Formula; System; Theory; Remark; Segregation energy from a substitutional site in bulk CuAl2 (negative if bound) [eV]
Ti substitutional for Al at the θ-CuAl2 (211) twin boundary; Al substitutional site, 1.1 Å off the boundary plane, 1 solute/0.74 nm²; r²SCAN; not checked against measurements; -0.57